- a free-standing (001) film of 6 cation layers cut from polar orthorhombic (Pca21) Hf0.5Zr0.5O2, polar axis c, Hf and Zr in alternate planes, at -3% biaxial strain, with 1 × (OH⁻ added on the positive face and H⁺ added on the negative face) per 25 Å² cell: LDA on r2SCAN+rVV10 geometries (remark: not checked against measurements) surface energy (mean of both faces, relative to the equally strained crystal and free H2O at 0 K) 1.31 J m-2, energy relative to the bulk monoclinic (P21/c) phase without strain and free H2O at 0 K 426.2 meV per cation, excess energy of the equally strained parent bulk over the zero-strain bulk monoclinic polymorph (P21/c) 86.9 meV per cation